DFT results

crystal; symmetry; case; expt.; method; result
LiMnRhO₄; No. 74; transition: Néel; LiMnRhO4 (spinel, Fd-3m): Curie-Weiss temperature -20 K; r2SCAN fit to orders; Curie–Weiss temperature Θ_CW from exchange parameters fitted to magnetic orderings -5 K
Na5BiS4; Immm; -; -; r2SCAN+rVV10; formation energy from the elements -1.07 eV per atom
Mg₂Ni₅In₃; No. 166; pair: In Mg; -; a learned potential; "ML-potential energy change for the most favourable interchange of two atoms (ML-relaxed cells, not DFT-relaxed) 0.24 eV; ΔE of the lowest-energy other atomic arrangement vs. the reference crystal by machine-learning force field (minimal cells, or any cell if clearly more stable than the reference, MLFF-relaxed and not DFT-relaxed) 10 meV atom⁻¹"
Li₂BaSnSe₄; No. 121; -; band gap 2.18 eV (tetragonal); HSE06 hybrid DFT; calculated E_g 2.62 eV
Mg₄Zr₅Ni₆; No. 38; -; -; r2SCAN meta-GGA; formation energy from the elements -0.30 eV per atom
Rb₂HgCrF₄; No. 139; -; -; r2SCAN+U; formation energy from the elements -2.46 eV per atom
CsBiO3; P-31c; -; -; r2SCAN meta-GGA; formation energy from the elements -1.24 eV per atom
CsAuHfSe₂S; No. 63; -; -; r2SCAN+rVV10; formation energy from the elements -1.20 eV per atom
YNiAl; No. 189; -; -; r2SCAN meta-GGA; "modulus of rigidity (G) 38 GPa; Young's modulus 100 GPa"
Tl₃PbSBr₃; No. 160; -; -; optB88-vdW; calculated E_g 1.38 eV
KLaTe₂; No. 166; -; -; DFT (PBE); magnetic moment 0.00 μ_B/atom
La₂LuScO₆; No. 14; -; -; DFT (PBE); "density ρ 6.93 g/cc; energy above the lowest-energy combination of other phases 13 meV atom⁻¹; cohesion energy 7.03 eV per atom"
Tl2ZrSnS4; C2/c; -; -; HSE06 hybrid DFT; calculated E_g 1.29 eV
ZrNi₂P₂; No. 139; -; -; r2SCAN meta-GGA; formation energy from the elements -0.91 eV per atom
NaSr₂TcH₆; No. 225; -; -; r2SCAN meta-GGA; average volume per atom 12.0 Å³ per atom
MgNiSi; No. 63; treated as non-magnetic; -; r2SCAN meta-GGA; B_0 132 GPa